When tetragonal GaAlIn2Se4 [I-42m] is calculated with PBEsol (remark: without LO-TO splitting), the maximum zone-center phonon frequency (no LO-TO splitting) is 382 cm-1.

When cubic InCoMn2 [F-43m] (-0.5% biaxial strain in the (111) plane) is calculated with r2SCAN (remark: not the ground state; without LO-TO splitting), the maximum zone-center phonon frequency (no LO-TO splitting) is 252 cm-1.

When Ag3TaS2Te2 [C2] (on the lattice of Ag3BiS2Te2) is calculated with r2SCAN (remark: without LO-TO splitting), the maximum zone-center phonon frequency (no LO-TO splitting) is 384 cm-1.

We ran PBEsol on hexagonal Al2Hf [P6/mmm] (remark: without LO-TO splitting) and found that its maximum zone-center phonon frequency (no LO-TO splitting) is 408 cm-1.